First-principles data

With PBEsol, we obtain for a neutral Al-on-Nb antisite (site 2 of 5) in Nb12Al3Sn (Pmmm) (32-atom cell, from the pure elements) an E_f of -0.24 eV. With PET-OMat-S (machine-learned potential), we obtain for Au4InSb3 (Cm) (remark: doubtful: the cell and its end members may not have kept one structure) an AuSb–AuIn mixing energy (P21/m endmembers as reference) of -2.088 meV atom⁻¹. Calculations on the neutral point defect Va_Zn (site 1 of 2) in Cu3PtZn4 (Pmma) (32-atom cell) with PBEsol yield a N(E) within ~0.4 eV of E_F of 0.303 states/eV per atom. Calculations on Co4IrRu2 (R3m) with MACE-MPA-0 (machine-learned potential) (remark: without LO-TO splitting) yield a highest-frequency Γ mode without LO–TO splitting of 230 cm⁻¹. With PBEsol, we obtain for the (0001) facet of MnN3Sr3 (P6_3/m) (13.0 Å film) a maximum local spin moment of 1.038 μ_B. With r²SCAN, we obtain for Fe substituting for Cu in L12 PdCu3 (Pm-3m) (1 in 24) a N(E) within ~0.4 eV of E_F of 0.347 states/eV per atom, a DOS spin polarization near E_F of -14.46 %, a total spin magnetic moment of the cell of 4.101 μ_B and a maximum local spin moment of 3.449 μ_B. With HSEsol, we obtain for the (100) surface of TiNi3Al4 (I4/mmm) (7.7 Å film) a vacuum work function of 4.48 eV. With HSE03, we obtain for Sr substituting for Y in LaYAgZn (P4mm) (1 in 8) a N(E) within ~0.4 eV of E_F of 0.767 states/eV per atom. With rVV10, we obtain for Hf substituting for Sb in SnSb2Te4 (R-3m) (1 in 8) a substitution energy of -1.04 eV. Calculations on the point defect Co_Al in B2 AlPd (1 in 16) with HSE06 yield a N(E) within ~0.4 eV of E_F of 0.268 states/eV per atom, a DOS spin polarization near E_F of -0.59 % and a maximum local spin moment of 2.100 μ_B. With HSE12s, we obtain for GeHfO4 (I4_1/amd) a calculated band gap of 6.71 eV. With HSE03, we obtain for the (010) facet of Al3GaInSb5 (Cm) (4.4 Å film) a calculated smallest valence-to-conduction band gap at the same k-point of 1.768 eV. With MACE-MPA-0 (machine-learned potential), we obtain for the point defect K_Ba in Ba3NaO6Ru (R-3c) (1 in 12) (remark: not the ground state) a substitution energy of 2.55 eV. With EV93, we obtain for FeMn3P2 (Pm) (remark: doubtful) a N(E) within ~0.4 eV of E_F of 0.721 states/eV per atom and a maximum local spin moment of 3.136 μ_B. Calculations on the neutral point defect Va_S (site 2 of 3) in a sheet of FeNb2S6 (27-atom cell, from the pure elements) with SevenNet-0 (machine-learned potential) (remark: doubtful: it relaxed to a cell whose proportions differ from the given one's by over 8%) yield an E_f of 1.19 eV. Calculations on BeAg2SiSe4 (I-4) with PBEsol yield a transverse elastic wave velocity in the polycrystal of 1.923 km s⁻¹ and a Debye temperature from elastic wave velocities of 230.9 K.